r²SCAN run on monoclinic Ca2VAsO7 [Cm, No. 8], ε_[100] = +0.5%, uniaxial finished: computed smallest direct gap = 4.090 eV
DD-RSH-CAM run on KSc2NbO6 [R3] finished: computed smallest direct gap = 6.524 eV